DFT results

Compound & Symmetry & Theory & Result \\
\hline
K4NiPd3O8 & C2/m & r2SCAN+U & electron mass (at 6° from a) 0.76 m_e; electron mass (at 6° from the normal to the ab plane) 1.9 m_e; electron mass (along b) 2.1 m_e \\
orthorhombic RbCuHgF$_{6}$ & Imma, #74 & r2SCAN & electron mass (along b) 1.5 m_e; electron mass (along c) 22 m_e; electron mass (along a) 27 m_e \\
orthorhombic CH$_{4}$N$_{4}$O$_{2}$ & Fdd2, #43 & r2SCAN+rVV10 & electron mass (along c) 6.8 m_e; electron mass (along b) 7.0 m_e; electron mass (along a) 10 m_e \\
triclinic Yb$_{2}$Cu(SO$_{4}$)$_{2}$(TeO$_{3}$)$_{2}$ & P$\bar{1}$, #2 & r2SCAN & electron mass (at 6° from [10−1]) 26 m_e; electron mass (at 12° from [1−10]) 48 m_e \\
Sr4SiP4 & P42/nmc & r2SCAN+rVV10 & electron mass (in the ab plane) 0.51 m_e; electron mass (along c) 2.0 m_e \\
triclinic C$_{14}$H$_{20}$N$_{2}$NiO$_{8}$S$_{2}$ & P$\bar{1}$, #2 & r2SCAN+rVV10 & electron mass (at 12° from a) 2.4 m_e; electron mass (at 28° from the normal to the ac plane) 4.4 m_e; electron mass (at 7° from [01−1]) 8.7 m_e \\
tetragonal K$_{3}$TcH$_{8}$ & I$\bar{4}$2m, #121 & r2SCAN & electron mass (in the ab plane) 2.0 m_e; electron mass (along c) 0.97 m_e \\
C8H5F3N2 & P32 & r2SCAN+rVV10 & electron mass (along c) 2.5 m_e \\
rhombohedral BaCo(AsO$_{4}$)$_{2}$ & R$\bar{3}$, #148 & r2SCAN+U & electron mass (in the ab plane) 8.0 m_e \\
monoclinic HoP$_{5}$O$_{14}$ & C2/c, #15 & r2SCAN & electron mass (at 3° from c) 0.61 m_e; electron mass (across that direction) 0.53 m_e \\
trigonal SrI$_{2}$·6H$_{2}$O & P321, #150 & r2SCAN+rVV10 & electron mass (in the ab plane) 0.38 m_e; electron mass (along c) 0.42 m_e \\
RbLuSe2 & R-3m & r2SCAN+rVV10 & electron mass (in the ab plane) 0.43 m_e; electron mass (along c) 0.65 m_e \\
tetragonal Rb$_{2}$TlTaSe$_{4}$ & I$\bar{4}$2m, #121 & r2SCAN+rVV10 & electron mass (in the ab plane) 1.3 m_e; electron mass (along c) 0.82 m_e \\
orthorhombic C$_{5}$H$_{5}$CuN$_{4}$ & Pca2$_{1}$, #29 & r2SCAN+rVV10 & electron mass (along c) 4.7 m_e; electron mass (along a) 45 m_e; electron mass (along b) 50 m_e \\
Be2GeCl6 & C2/c & r2SCAN & electron mass (at 10° from the normal to the bc plane) 0.78 m_e; electron mass (along b) 1.3 m_e; electron mass (at 10° from c) 9.0 m_e \\
monoclinic AmI$_{3}$O$_{9}$ & P2$_{1}$/c, #14 & r2SCAN & electron mass (along b) 24 m_e \\